Calculated properties

HSE06 predicts that the Ge(Si)–Va(N) pair in β-trisilicon tetranitride [P63/m] (N site with Si coordination number 3 and average bond distance 1.73 Å, supercell moment 1 μB for charge 0, 0 μB for charge -1, metastable atomic arrangement for charge -1) has a mass-weighted structural difference ΔQ = (Σ m_i ΔR_i²)^½ between charge states 0 and -1 of 2.45 amu^½ Å and a largest single-atom relaxation between charge states 0 and -1 of 0.24 Å.
DD-r²SCAN predicts that Ag(i) in monoclinic hafnium(IV) oxide [P21/c] (net magnetization 0 μB (q = +1), 1 μB (q = 0)) (remark: one charge is never the lowest (negative U)) has a mass-weighted structural difference ΔQ = (Σ m_i ΔR_i²)^½ between charge states +1 and 0 of 2.72 amu^½ Å and a largest single-atom relaxation between charge states +1 and 0 of 0.15 Å.